r²SCAN predicts that the (0001) surface plane of Ba7Nb6O21 in No. 166 (remark: on (0001), next to Nb and O) has a H2 dissociated-state energy with the fragments next to each other (r2SCAN meta-GGA) of 1.78 eV.